Simulation summary

An O atom (bonded to 1 Ga and 3 Zn at 1.81 to 2.17 Å) in amorphous InGaZnO4 (a-InGaZnO4) (pristine, quenched model 4) was studied in HSE06 on r2SCAN geometries (remark: such values missed their lab check; a learned potential made the glass), where its nuclear quadrupole coupling constant C_Q of ¹⁷O equals 2.38 MHz.